DFT results

We ran r2SCAN+rVV10 on Sr3ScP3 (P21/c) and found that its mean electron effective mass is 1.90 m_e.
When C4H12I4PtS2 (P21/c) is calculated with r2SCAN+rVV10, the electrons per atom (filled shells, Pt 5d) is 8.6, the band centre from the valence band top (filled shells, Pt 5d) is -3.66 eV, the electrons per atom (filled shells, C 2p) is 3.4, the electrons per atom (filled shells, H 1s) is 0.6, the band centre from the valence band top (filled shells, H 1s) is -5.63 eV and the electrons per atom (filled shells, S 3p) is 3.9.
When Rb2AuBr5 (I4mm) is calculated with r2SCAN+rVV10, the calculated least direct gap with spin-orbit coupling is 1.09 eV.
We ran r²SCAN on CaRh2As2 (P4/nmm) and found that its calculated band gap is 0.00 eV.
When AgC3O2N4H3 (P-1) is calculated with r2SCAN+rVV10, the electrons per atom (filled shells, N 2p) is 2.9, the band centre from the valence band top (filled shells, N 2p) is -4.88 eV, the electrons per atom (filled shells, H 1s) is 0.6 and the band centre from the valence band top (filled shells, H 1s) is -6.76 eV.
We ran r²SCAN on Cu3Ag2In8 (Cmmm) and found that its electrons per atom (filled shells, Cu 3d) is 9.7, its band centre from the Fermi level (filled shells, Cu 3d) is -3.51 eV, its electrons per atom (filled shells, Ag 4d) is 9.7, its band centre from the Fermi level (filled shells, Ag 4d) is -5.75 eV, its electrons per atom (filled shells, In 5s) is 1.2 and its band centre from the Fermi level (filled shells, In 5s) is -5.66 eV.
When full-Heusler Co2CrGa is calculated with r²SCAN, the permittivity at 633 nm (ε1) is 21 and the permittivity at 633 nm (ε2) is 24.
We ran r²SCAN on Li2Cu2PuS4 (C2/m) and found that its nearest neighbours (Cu–S) is 2.28 Å, its nearest neighbours (Li–S) is 2.57 Å and its nearest neighbours (Pu–S) is 2.70 Å.